Simulation summary

Calculations on zinc silicon nitride [R-3m] (uniaxial strain ε = +0.5% along [11-20]) with rMS-RPBEl yield a V/N of 8.8 Å^3/atom.

With hybrid DFT (HSE06), we obtain for BIn3N2P2 [Pm] (remark: doubtful: it includes the strain energy of another functional's geometry) an E_form of -0.02 eV atom⁻¹.

With r2SCAN+D3(BJ)-ATM, we obtain for Fr2LuAgBr6 (francium lutetium silver bromide) [Fm-3m] (ε = +1.5% along [110], all other strain components zero) a lowest ω_opt(Γ) (< 0 if imaginary) of 22.35 cm⁻¹, an average ε∞ of 3.442 and a direction-averaged n(0) of 1.855.

With DFT (r2SCAN), we obtain for RaPdI6 (radium palladium iodide) [R-3m] an E_form of -1.00 eV atom⁻¹.

Calculations on the Sr-Ca-Au-Ga compound SrCaAu2Ga2 [P-3m1] with DFT-PBEsol yield a bulk modulus B of 61 GPa.

With DFT (r2SCAN), we obtain for Mg4N2Se [Cmcm] a mh* (harmonic average over directions) of 0.567 m₀.

With WC, we obtain for BeZnSeTe [Pmm2] (+1.5% uniaxial strain along [001]) a theoretical Eg^dir of 1.333 eV.

With DFT-PBEsol, we obtain for Ge2Sn [Imm2] a V/N of 26.6 Å^3/atom.